β-Si3N4 (P6_3/m), Ge_Si, Δμ_i = 0 for all elements, relative to the elemental phases by r2SCAN with HSE06 band edges (remark: not checked against measurements) => defect formation energy at mid-gap 2.71 eV, thermodynamically stable charge state at E_F = E_VBM + E_g/2 0.00 e
orthorhombic ZrPbO3 (Pbam), Na_Zr, Δμ_i = 0 for all elements, relative to the elemental phases by rev-vdW-DF2 with HSE06 band edges (remark: not checked against measurements) => defect formation energy at mid-gap 6.09 eV, thermodynamically stable charge state at E_F = E_VBM + E_g/2 -3 e
ZnInGaO4 (R3m), N on O's site, on the 3a site with 3 Ga neighbours at a mean 1.91 Å, with the pure elements as reservoirs by DFT-HSE06 (remark: not checked against measurements) => defect formation energy at mid-gap 4.32 eV, thermodynamically stable charge state at E_F = E_VBM + E_g/2 0.00 e, charge-state 0 formation energy (E_F at the VB maximum) 4.32 eV, charge-state -1 formation energy (E_F at the VB maximum) 6.62 eV
wurtzite ZnO, P_i, Δμ_i = 0 for all elements, relative to the elemental phases by rev-vdW-DF2 with HSE06 band edges (remark: a lower state may be missing; an unsure finite-size correction; the guest may have taken a host atom's site; not checked against measurements) => defect formation energy at mid-gap -0.10 eV, thermodynamically stable charge state at E_F = E_VBM + E_g/2 5 e